DFT results

## triclinic copper(II) tantalate (CuTa<sub>2</sub>O<sub>6</sub>) (P-1), (001) face, slab thickness = 17.8 Å
r2SCAN results
remark: not the ground state
electron affinity (EA): 3.94 eV

## monoclinic ordered BeZn<sub>0.5</sub>Cd<sub>0.5</sub>Si<sub>2</sub>P<sub>4</sub> (C2)
r2SCAN results
E<sub>f</sub>: -0.28 eV atom⁻¹

## tetragonal Ba<sub>2</sub>SrIn (P4/mmm)
HSE06 results
electronic DOS in a window of about ±0.4 eV centered on the Fermi energy: 0.821 states/eV per atom

## orthorhombic Ta<sub>3</sub>MoSi<sub>2</sub> (Fmm2), neutral Si on the Mo site, supercell of 36 atoms
PBEsol results
electronic DOS in a window of about ±0.4 eV centered on the Fermi energy: 0.657 states/eV per atom

## rhombohedral Hf<sub>2</sub>V<sub>3</sub>Rh (R-3m), neutral Hf on the vanadium site, supercell of 24 atoms
r2SCAN results
electronic DOS in a window of about ±0.4 eV centered on the Fermi energy: 0.838 states/eV per atom

## monoclinic ordered Sc<sub>4</sub>Al<sub>0.5</sub>In<sub>0.5</sub>SeS<sub>2</sub> (C2/m)
HSE06 results
electronic DOS in a window of about ±0.4 eV centered on the Fermi energy: 0.344 states/eV per atom
mixing enthalpy with respect to P2/m Sc<sub>4</sub>InSeS<sub>2</sub> and P2/m Sc<sub>4</sub>AlSeS<sub>2</sub>: 2.455 meV atom⁻¹

## ScIn2S4 (Imma)
LDA results
electronic DOS in a window of about ±0.4 eV centered on the Fermi energy: 0.400 states/eV per atom

## tetragonal Ba<sub>2</sub>SrReO<sub>6</sub> (I4/m)
r2SCAN results
theoretical VBM–CBM gap: 0.00 eV

## rhombohedral CoCu(11-20) surface (R-3m), slab thickness = 3.7 Å
MEAM (force field) results
surface energy: 1.76 J/m²

## ZrTiAg, (101)-oriented slab, approximately 10 Å thick, with Li on the outermost Ag sites
PBEsol results
mean nearest-neighbour distance: 2.798 angstrom
thickness d from the bottommost to the topmost atom: 9.240 angstrom
distance from a substituent to the closest unsubstituted atom of the slab: 2.831 angstrom

## SrIrGaO6 (P312), (11-20) surface, 7.7 Å film
r2SCAN results
work function Φ: 6.07 eV

## Ca4La2As3O2 (I4/mmm), (101) surface, 4.4 Å film
LDA results
electronic DOS in a window of about ±0.2 eV centered on the Fermi energy: 0.722 states/eV per atom